According to PBEsol + Boltzmann transport with a constant relaxation time, 1T-HfTe2 (P-3m1) (r2SCAN-relaxed structure) (remark: the same calculation in r2SCAN missed its lab check on Hall coefficients for a constant mean free path; without dispersion, so weakly bound layers or chains may lie too far apart; it has a gap, or nearly one, in some functional, so may be no metal; the lattice has imaginary phonons at 295 K in one or more functionals; the mean Hall coefficient's sign depends on the scattering that is assumed; so anisotropic that a polycrystal's value can lie far from the mean) has an ordinary weak-field Hall coefficient at 295 K (negative if electron-like) (field along a) of -49.3 ×10⁻¹⁰ m³/C, an ordinary weak-field Hall coefficient at 295 K (negative if electron-like) (field along c) of 81.9 ×10⁻¹⁰ m³/C and an ordinary weak-field Hall coefficient at 295 K (negative if electron-like) (averaged over directions) of -5.54 ×10⁻¹⁰ m³/C.
At the optB88-vdW//rev-vdW-DF2 level, the Langmuir–Hinshelwood step cyclo[C(CH2CH3)(O)CHCHCHCH](a) + O(a) → cyclo[C(CH2CH3)(O)CHCCHCH](a) + OH(a) over Ir(211) (remark: the same calculation in rev-vdW-DF2 missed its lab check) shows an activation barrier from the separately adsorbed reactants of 2.11 eV.
According to DFT-LDA, RbTaO3 perovskite (stress-free, space group Pm-3m, pseudocubic axes a ≤ b ≤ c) (remark: this method missed its lab check) has a lattice constant a of 3.996 Å, a lattice constant b of 3.996 Å, a lattice constant c of 3.996 Å and a volume per formula unit of 63.80 Å³.
According to rev-vdW-DF2, Al(N(CH3)2)2(dmap) adsorbed on Al/Ni-terminated NiAl(110) (dmap: 1-dimethylamino-2-propoxide) has a longest C-N bond length within the adsorbate of 1.50 Å and a longest Al-N bond length within the adsorbate of 1.98 Å.
According to transition-state theory on HSE06-D3(BJ)//r2SCAN+rVV10 (no better than guessing on published processes), the initial uptake of Mo(CO)6 with no inhibitor on Si(100)-(2×1), with one Cl on each dimer atom versus amorphous SiO2 with 4.1 OH per nm² (precursor at 10 Pa) (remark: r2SCAN+rVV10 missed its lab check on sticking probabilities; first steps on ideal surfaces, not a film's selectivity; one patch of a glass that a learned potential made; the slab has a lower form; this approach missed its lab check on selectivity) has a log10 of the uptake rate on Cl-terminated Si over that on SiO2 (150 °C) of -8.9, a log10 of the uptake rate on Cl-terminated Si over that on SiO2 (250 °C) of -6.9 and a log10 of the uptake rate on Cl-terminated Si over that on SiO2 (350 °C) of -5.6.
According to PBEsol ΔSCF on r2SCAN+rVV10 geometries, a C atom (bonded to H, O and 2 C) of intact adsorbed AlMe2(OiPr) on p(2×2) asymmetric-dimer reconstruction of clean Si(100) (θ = 0.85 nm⁻²) (remark: its lab check passed, but had no case like this; at best metastable, as a reacted form is lower; less sure, as electrons probably drifted into a level that the hole pulls down) has a core-level C 1s binding energy (from the vacuum level of the adsorbate-free surface, calibrated to one measured line) of 291.75 eV.
According to r2SCAN+rVV10, a shorted capacitor of wurtzite Al0.67Sc0.33N (0001) between Pt(111) electrodes (8 cation planes thick, ordered alloy with zigzag chains of the rarer cation, fcc Pt strained to fit the film, abrupt single-domain model, with 1/3 N removed and 1/3 O added for each outermost cation at its top interface, polarized toward the top interface, planes counted from the interface that the polarization points away from) (remark: not checked against measurements) has a density of states at the Fermi level in cation plane 7 of 0.0028 per eV per cation and a density of states at the Fermi level in cation plane 8 of 0.022 per eV per cation.
According to DFT (r2SCAN), slip by 1/2[1-10] on the (110) plane in AuAl2 (Fm-3m) (interplanar spacing 2.13 Å at the slip plane) (remark: not checked against measurements) has a unstable stacking fault energy (relaxed only along the normal) of 1424 mJ/m², a fraction of the slip at the energy's maximum (relaxed only along the normal) of 0.5 and a greatest restoring stress (relaxed only along the normal) of 10.91 GPa.